Calculated properties

Task: estimate the transition-state theory on RPBE with PBEsol's prefactor result for a single Ni adatom at a B step (with a triangular microfacet) of Hf(0001) (remark: the same calculation in r2SCAN+rVV10 missed its lab check on barriers; the prefactor is assumed, and may be tenfold off).
Answer: push-out rate per path for descending the step at 25 °C 5.8 s⁻¹, push-out rate per path for descending the step at 100 °C 1300 s⁻¹, push-out rate per path for descending the step at 250 °C 610000 s⁻¹ and push-out rate per path for descending the step at 400 °C 1.9e+07 s⁻¹

Q: What does r2SCAN give for ZnO (P63mc) with P on 1.39% of the Zn sites (5.9×10²⁰ cm⁻³) (periodic array of neutral dopants, at the undoped r2SCAN lattice, site symmetry 3m, no spin-orbit coupling) (remark: the same calculation in HSE06 missed its lab check)?
A: The rigid-band blue shift of the absorption edge of the undoped host at the same electron density is 1.648 eV, the rigid-band electron optical effective mass of the undoped host at equal carrier density is 0.523 m_0 and the unscreened intraband plasma energy ħω_p of the dopant-free host with the Fermi level rigidly shifted to the same electron density is 2.16 eV.

Task: estimate the r²SCAN+rVV10//rev-vdW-DF2 result for scission of surface-bound SiH2N(CH3)2 into surface-bound N(CH3)2 and SiH2 on the Co/Si termination of CoSi2(110) (remark: not checked against measurements).
Answer: ΔrE for separately adsorbed species -0.43 eV

Q: What does r²SCAN on HSE06 geometries give for a Na dopant on an Al site in alpha-Al2O3 (charge -1, spin 1/2, about C1 symmetry, nucleus: Al with 6 O at 1.84 to 2.01 Å, 1.87 Å from the atom with the most spin) (remark: the isotropic part lacks core polarization)?
A: The a_iso(²⁷Al) is -16.6 MHz and the axial part b of the aluminum-27 hyperfine interaction (A∥ = A_iso + 2b) is 0.85 MHz.

Task: estimate the PBEsol ΔSCF on r²SCAN geometries result for a Mg dopant on a Hf site adjacent to a W dopant on a Hf site in monoclinic HfO2 (charge 0, atom: Mg with 7 O at 2.04 to 2.38 Å, part of the defect) (remark: such values missed their lab check, which had only other elements; the frozen core may make Mg's shifts 10 to 20% too large).
Answer: Mg 2p XPS chemical shift vs. Mg on the Hf site (q = -2) 0.60 eV

Q: What does HSE06 ΔSCF give for an O atom (bonded to 4 Al at 1.86 to 2.18 Å; 4.3 Å from the defect's centre; 3.1 Å into the amorphous Al2O3 from the interface at the Si face (0001) of 4H-SiC) at an O vacancy (charge 0; 5.3 Å into the amorphous Al2O3 from the interface at the C face (000-1) of 4H-SiC) in a stack of Al2O3/4H-SiC(0001) (remark: atoms' shifts narrowly missed their lab check; one small model of the interface)?
A: The O 1s BE shift (reference: mean peak position inside the amorphous Al2O3, defect absent) is -0.38 eV.

Q: What does r²SCAN+rVV10 give for a C atom (in C2H8AlN2; bonded to 2 H, C and Al) of the adsorbed product of the step N-AlEt2* + N2H4 → N-AlEt(NHNH2)* + C2H6 (earlier: AlEt3 monomer binds at N-H and loses Et as C2H6) on AlN(10-10), with one NH2 on each top Al and one H on each top N (coverage 1.08 per nm²) (remark: the product may have lower forms)?
A: The length of the C–H bond is 1.10 angstrom, the d_C-C is 1.54 angstrom, the length of the C–Al bond is 2.00 angstrom and the perpendicular height above the outermost heavy atom of the adsorbate-free substrate is 1.4 angstrom.

Q: What does ωB97M-V/C-PCM//B3LYP-D4 give for aqueous acid attack by H3O⁺ on cluster-modeled SiBN (SiF3-NHBH2) with hydrolytic Si-N bond rupture (with 3 extra explicit water molecules and 1 M etchant, via an associative route) (remark: this method missed its lab check; probably too high, as the hydronium must stay beside the bond)?
A: The Gibbs free energy of the reactant complex relative to the separated reactants at 25 °C is 43.7 kJ/mol, the free energy of the Si–O bond-forming transition state TS1 relative to the isolated reactants at 25 °C is 74.9 kJ/mol, the ΔG for forming the first intermediate, an adduct, from the separate reactants at 25 °C is 73.7 kJ/mol, the free energy of the second transition state (formation of the Si–O bond) relative to the isolated reactants at 25 °C is 113.0 kJ/mol, the G_rel of intermediate 2 (adduct, 25 °C, reference: reactants at infinite separation) is 95.6 kJ/mol and the Gibbs free energy of TS3 (H transfer) relative to the separated reactants at 25 °C is 93.4 kJ/mol.

Task: estimate the PBE0-D3(BJ)/SMD//B3LYP-D4 result for HF attack on a Sc(OH)2(H2O)-NHSc(OH)2(H2O) cluster representing ScN with Sc–N bond rupture in aqueous medium (3 added explicit waters, c(etchant) = 1 mol/L, via initial addition of the new group to the metal) (remark: this method missed its lab check; includes the metal's uptake of water; the metal may hold too few waters; forms with a further bridge, which can be much lower, were left out).
Answer: free energy of the Sc–F bond-forming transition state TS1 relative to the isolated reactants at 25 °C -41.5 kJ/mol, Gibbs free energy of TS2 (Sc–N bond cleavage with H transfer) relative to the separated reactants at 25 °C -49.1 kJ/mol and G(product complex) − G(separated reactants) at 25 °C -157.6 kJ/mol

Task: estimate the r2SCAN result for antisite S on the Zn sublattice in cubic ZnS (charge +2, Cs symmetry, atom: the defect's S, with 2 S as neighbours) (remark: the structure may be metastable in r2SCAN; the ground state's spin is unsure; the defect has a further local mode, which wasn't calculated).
Answer: bond angle S–S–S 107 °

Task: estimate the HSE06 result for interstitial Fe in HfZrO4 (P21) (an ordered alloy) (remark: a lower state may be missing; less sure for a partly filled d or f shell; the host's gap may be too narrow; this method missed its lab check).
Answer: (-/2-) thermodynamic transition level above the valence band edge 5.28 eV and (-/2-) thermodynamic transition level below the conduction band edge 0.45 eV

Task: estimate the PBEsol (partly with r²SCAN force constants) + T-matrix result for B on O's site in MgO (Fm-3m) (neutral, 3 unpaired electrons) (remark: not checked against measurements; leaves out scattering by the defect's spin or reorientation).
Answer: minimum resonant phonon-scattering frequency, sharp or broad, from the phase shifts δ(ω) 9.8 THz

Task: estimate the PBEsol on HSE06 geometries result for an Al dopant on a La site adjacent to the O vacancy in hexagonal La2O3 (P-3m1, no. 164) (q = +1, S = 1/2, 6-fold coordinated O site with a mean La–O distance of 2.73 Å, approximate Cs symmetry).
Answer: total spin population on the Al atoms 0.01 electrons, total spin population on the La atoms 0.71 electrons and total spin population on the O atoms 0.28 electrons

Q: What does HSE06 give for a substitutional S dopant adjacent to interstitial O in diamond-cubic Ge (at the measured lattice, charge +1, spin 1/2, about C1 symmetry, nucleus: Ge with 3 Ge at 2.43 to 2.45 Å, with the most spin)?
A: The spin density integrated over the atom's Voronoi cell is 0.425 electrons, the net s-electron spin within the atom's projector augmented-wave sphere is 0.052 electrons, the p-projected spin magnetization within the atom's PAW sphere is 0.198 electrons and the d-orbital spin population in the atom's PAW sphere is -0.001 electrons.

Task: estimate the DD-RSH-CAM result for interstitial N in tetragonal ordered Ga0.5Al0.5Sb (P-4m2, no. 115) (ordered phase of the alloy) (remark: a lower state may be missing; spin-orbit coupling matters here, and is left out; a charge may not be stable; this method missed its lab check).
Answer: (+/0) thermodynamic transition level above the valence band edge 0.02 eV and donor ionization energy (+/0) 1.14 eV

Task: estimate the r²SCAN with HSE06 band edges result for interstitial Cl in orthorhombic Si2CN4 (Aea2, no. 41) (growth conditions chosen to minimise the dopant's formation energy, Cl chemical potential -1.2 eV referenced to the element) (remark: a lower state may be missing; not checked against measurements).
Answer: charge-state -2 formation energy (EF at the VB maximum) 11.01 eV

Q: What does DD-r²SCAN give for a selenium–zinc divacancy in zinc-blende ZnSe (ground-state structure at each charge state q) (remark: not checked against measurements)?
A: The relaxation volume in charge state 0 is 2.5 Å³, the slope of the defect formation energy versus biaxial strain in the (001) plane (tensile positive) for charge state 0 is -9 meV/%, the rate of change of the formation energy with uniaxial-stress tensile strain along [110], q = 0, lowest value over orientations is -12 meV/% and the strain sensitivity of the defect formation energy under [110] uniaxial tensile stress, signed maximum over orientations (q = 0) is 4 meV/%.

Q: What does HSE06 on r²SCAN geometries give for an In atom (bonded to 7 O; 3.20 Å from the defect) at interstitial H (charge +1; as a hydroxyl; nearest metals In at 2.3 Å, In at 2.6 Å, In at 2.7 Å, In at 2.7 Å and Ga at 3.0 Å) in In-Ga-O in the amorphous phase (In:Ga at. ratio 2:1) (remark: such values missed their lab check, which had only other elements; a learned potential made the glass)?
A: The nuclear quadrupole interaction constant C_Q(¹¹⁵In) is -172 MHz.

Task: estimate the DD-PBE0 on HSE06 geometries result for a substitutional S dopant adjacent to a substitutional S dopant in diamond (C) (charge +1, spin 1/2, about C2h symmetry, nucleus: C with 4 C at 1.53 to 1.57 Å, 2.55 Å from the atom with the most spin, mean of 4 alike).
Answer: ¹³C isotropic hyperfine parameter a_iso 6.79 MHz, anisotropic ¹³C HFC A_aniso (A∥ = A_iso + 2A_aniso) 0.69 MHz and spin density integrated over the atom's Voronoi cell 0.004 electrons

Q: What does HSE06 give for an Os dopant on a Ti site in antiferrodistortive SrTiO3 (charge -1, spin 1/2, about C4h symmetry, nucleus: Ti with 6 O at 1.85 to 2.02 Å, 3.87 Å from the atom with the most spin, mean of 2 alike) (remark: hardly checked against measurements for such a metal; some of the distortion may be the host's own)?
A: The A_iso(⁴⁷Ti) is -0.59 MHz and the axial component of the ⁴⁷Ti hyperfine tensor, (A∥ − a_iso)/2 is 0.16 MHz.

Q: What does G0W0@ωB97X-D3(BJ)//ωB97X-D3(BJ) give for gaseous TaCl2(NMe2) (name: dichloro(dimethylamido)tantalum) (remark: not checked against measurements; a ground state's spin is unsure; spin-contaminated)?
A: The binding energy of occupied level 13, counted from the highest, with levels of like energy grouped is 16.8 eV, the binding energy of occupied level 14, counted from the highest, with levels of like energy grouped is 20.9 eV, the binding energy of occupied level 15, counted from the highest, with levels of like energy grouped is 23.8 eV, the binding energy of occupied level 16, counted from the highest, with levels of like energy grouped is 24.6 eV and the binding energy of occupied level 17, counted from the highest, with levels of like energy grouped is 28.2 eV.

Task: estimate the r2SCAN result for Pd on Si's site at the Lomer edge dislocation in cubic Si (Fd-3m, no. 227) (Burgers vector 1/2⟨110⟩, line along ⟨110⟩, glide plane (001), core structure: 5/7 ring, one defect per 15.4 Å of line) (remark: the crystal between the cell's cores is strongly sheared).
Answer: nearest-neighbor distance of Pd at the dislocation core, charge state 0 2.30 angstrom, Loewdin partial charge of the palladium atom at the dislocation core, for overall defect charge 0 0.38 e, core-centre distance of the minimum-energy site, charge 0 8.5 angstrom and percentage excess in Voronoi volume, in the pristine core, at its preferred site in charge state 0 1.3 %

Q: What does r²SCAN+rVV10//rev-vdW-DF2 give for the reaction Al(CH3)3I* → Al(CH3)3* + I* on Al-terminated D023-ZrAl3(110) (remark: this method puts whole depositions too far uphill; an adsorbate has partly split)?
A: The ΔrE for separately adsorbed species is -0.88 eV.

Q: What does r²SCAN ΔSCF on r²SCAN+rVV10 geometries give for a surface O atom (bonded to 2 Ga; accepting an H bond from N; 1.8 Å below the adsorbate-free surface's top heavy atom; one of 2 alike) beside reacted Hf(NMe2)4 (turned into C8H26HfN4 (with H2 from the slab, on O)) on hydroxylated β-Ga2O3(010), with 5.8 terminal OH and 5.8 bridging OH per nm² (coverage 0.73 per nm²) (remark: its lab check passed, but had no case like this; other products may be lower)?
A: The EB(O 1s) (adsorbate-free surface E_vac = 0, calibrated to one experimental line) is 534.64 eV, the EB(O 1s) − EB(substrate O 1s) is -1.10 eV, the O 1s XPS shift due to initial-state effects, measured from the substrate's own peak is -1.02 eV and the final-state component of the O 1s CLS (referenced to the substrate line) is -0.08 eV.